{"formula": "zirconium tungsten vanadium carbide (Zr2WVC4)", "case": "(11-20) thin film, about 8 Å thick, with Hf for the outermost Zr", "xc": "r²SCAN", "density of states within about 0.2 eV of the Fermi level [states/eV per atom]": 0.345}
{"formula": "lutetium scandium niobium silicide (Lu3ScNb4Si4)", "sg": "I4mm, tetragonal", "xc": "PBEsol", "formation energy [eV per atom]": -0.7}
{"formula": "ClO2SbSr", "sg": "P2_1/m, monoclinic", "case": "(1 1 0)-oriented surface, 10.5 Å film", "xc": "HSE06", "calculated smallest direct gap [eV]": 4.298}
{"formula": "manganese gold indium antimonide (MnAu7In2Sb2)", "sg": "I4/mmm, tetragonal", "xc": "r²SCAN", "remark": "not the ground state", "lattice constant a [Å]": 4.015, "lattice constant c [Å]": 33.14}
{"formula": "Ni3InSnS2", "sg": "R-3m", "case": "Zn substituting for In, 1 in 4", "xc": "HSE03", "density of states within about 0.4 eV of the Fermi level [states/eV per atom]": 0.310}
{"formula": "Sn3Ge2Se10", "sg": "C2/m", "case": "sheet, 2 layers", "xc": "r2SCAN+D3(BJ)", "ionization energy [eV]": 6.1}
{"formula": "alpha2-AlTi3", "case": "Ag atom occupying an Al lattice site, 1 in 6", "xc": "optB88-vdW", "remark": "doubtful: it includes the strain energy of another functional's geometry", "substitution energy [eV]": 1.5}
{"formula": "VAgAl2 intermetallic", "sg": "P4/mmm, tetragonal", "case": "(1 1 0)-oriented surface, 7.8 Å film", "xc": "r2SCAN+D3(BJ)-ATM", "work function [eV]": 4.4}
{"formula": "In7Al28As12S2Sb21", "sg": "P1", "case": "close pair", "xc": "r²SCAN", "shortest distance between the two S atoms [Å]": 5.195}
{"formula": "magnesium cadmium oxide (Mg3CdO4)", "sg": "Pmn2_1, orthorhombic", "case": "Na atom occupying a Mg lattice site (site 2 of 2), 1 in 12", "xc": "r2SCAN-L", "calculated widest gap near the Fermi level [eV]": 2.331, "calculated gap between filled and empty levels [eV]": 0.000}
{"formula": "InAlPAs", "sg": "Cm", "xc": "sX-LDA", "calculated band gap [eV]": 1.4}
{"formula": "Hf4RhPd intermetallic", "sg": "Cmmm, orthorhombic", "case": "(1 0 0)-oriented surface, 4.6 Å film", "xc": "r²SCAN", "work function [eV]": 3.9}
{"formula": "ScHfZn2", "sg": "Fm-3m", "xc": "HISS", "density of states within about 0.2 eV of the Fermi level [states/eV per atom]": 0.530, "mean Fermi velocity [10⁵ m/s]": 3.999}
{"formula": "Pt4NiGa intermetallic", "sg": "Cmmm, orthorhombic", "xc": "LDA (VWN)", "calculated band gap [eV]": 0.0}
{"formula": "As2CdIn2P2Sn", "sg": "Fmm2, orthorhombic", "xc": "PBEsol", "shear modulus (Hill average) [GPa]": 27.76, "Young's modulus (Hill average) [GPa]": 72.15, "highest zone-centre vibration of the computed cell [cm⁻¹]": 314.1, "energy of mixing from CdIn2SnAs4 and CdIn2SnP4 in the I-42m structure [meV/atom]": 5.330, "Poisson's ratio (Hill average)": 0.299, "longitudinal speed of sound in a polycrystal [km/s]": 4.302}
{"formula": "chalcopyrite AgInSe2", "sg": "I-42d", "case": "Ir substituting for In, 1 in 10", "xc": "LAK", "remark": "doubtful: it includes the strain energy of another functional's geometry", "substitution energy [eV]": 3.5}
{"formula": "Ga2GeMgO6", "sg": "C2/c, monoclinic", "case": "(0 1 0)-oriented surface, 10.4 Å film", "xc": "r²SCAN", "surface energy [J/m²]": 1.3}
{"formula": "Ag3Cl5F", "sg": "Imm2, orthorhombic", "xc": "rev-vdW-DF2", "volume [Å³ per atom]": 23}
{"formula": "Hf2Ta3", "sg": "C2/m", "case": "(001) surface, 8.7 Å film", "xc": "HSE06", "calculated band gap [eV]": 0.0}
{"formula": "Mg5CdSSe5", "sg": "P31m", "xc": "PBEsol", "formation energy [eV per atom]": -1.1}
{"formula": "AsNiO4", "sg": "I4_1md, tetragonal", "xc": "r²SCAN", "formation energy [eV per atom]": -1.2}
{"formula": "cadmium mercury zinc sulfide (Cd2HgZn2S5)", "sg": "Cm, monoclinic", "case": "(0 1 0)-oriented surface, 4.0 Å film", "xc": "r²SCAN", "electron affinity [eV]": 3.7}
{"formula": "ilmenite-type LiNbO3", "sg": "R-3, rhombohedral", "case": "Y atom occupying a Nb lattice site, 1 in 8", "xc": "GW (G₀W₀@r2SCAN)", "calculated widest gap near the Fermi level [eV]": 5.687, "calculated gap between filled and empty levels [eV]": 5.687, "lab value": "undoped LiNbO3 (R3c): band gap = 4.0 eV (approximate)"}
{"formula": "Al8C3N4", "sg": "R-3m, rhombohedral", "case": "Se atom occupying a C lattice site (4-fold site), 1 in 12", "xc": "LDA", "remark": "doubtful: it includes the strain energy of another functional's geometry", "substitution energy [eV]": 0.9}
{"formula": "indium gallium telluride (In3GaTe4)", "sg": "Cmmm, orthorhombic", "case": "neutral In vacancy defect (site 1 of 2), 32-atom cell", "xc": "MS1", "density of states within about 0.4 eV of the Fermi level [states/eV per atom]": 0.370}
{"formula": "TaCo2Al intermetallic", "sg": "Fm-3m, cubic", "case": "In atom occupying a Ta lattice site, 1 in 8", "xc": "PBEsol", "density of states within about 0.4 eV of the Fermi level [states/eV per atom]": 0.561, "spin polarisation near the Fermi level [%]": 1.63, "net spin moment of the cell [μB]": 13.34, "largest spin moment on one atom [μB]": 0.936}
{"formula": "uranium nitride (UN2)", "sg": "Fm-3m, cubic", "case": "(1 1 1)-oriented surface, 9.0 Å film", "xc": "rSCAN", "electron affinity [eV]": 4.7}
{"formula": "Ge2Pb2SiSn", "sg": "Cm, monoclinic", "xc": "r²SCAN", "volume [Å³ per atom]": 30}
{"formula": "TiPtCuAl intermetallic", "sg": "F-43m, cubic", "case": "neutral Al antisite on the Pt site, 32-atom cell", "xc": "r2SCAN+SOC", "density of states within about 0.4 eV of the Fermi level [states/eV per atom]": 0.401}
{"formula": "BiSb3O2S4", "sg": "Cm", "xc": "GW (G₀W₀@r2SCAN)", "calculated band gap [eV]": 1.3}
{"formula": "Ag3F2S", "sg": "Immm, orthorhombic", "case": "(0 1 0)-oriented surface, 7.3 Å film", "xc": "PBEsol", "work function [eV]": 5.1}
{"formula": "ZrNi5Zn7 intermetallic", "sg": "C2, monoclinic", "case": "neutral Zn vacancy defect (next to 5 Ni, 8 Zn and 1 Zr), 26-atom cell, from the pure elements", "xc": "OFR2", "remark": "doubtful: it includes the strain energy of another functional's geometry", "formation energy [eV]": 1.5}